First-principles data

At the HSE06 level, the complex formed by a C substitutional on N and an O substitutional on N (CN–ON) in wurtzite AlN (charge -1, spin 1/2, about Cs symmetry, nucleus: Al with 4 N at 1.86 to 1.91 Å, 3.11 Å from the atom with the most spin, mean of 2 alike) (remark: this charge is never the stable one; the isotropic part lacks core polarization) shows an isotropic ²⁷Al hyperfine coupling a of 27.7 MHz and an axial ²⁷Al hyperfine coupling b (A∥ = a + 2b) of 1.58 MHz. According to HSE06, the complex formed by a Ga substitutional on Al and the Al vacancy (GaAl–VAl) in corundum (Al2O3) (charge -1, spin 1, about C1 symmetry, nucleus: Al with 6 O at 1.83 to 1.96 Å, 1.87 Å from the atom with the most spin) (remark: the isotropic part lacks core polarization) has an isotropic ²⁷Al hyperfine coupling a of -12.2 MHz and an axial ²⁷Al hyperfine coupling b (A∥ = a + 2b) of 0.62 MHz.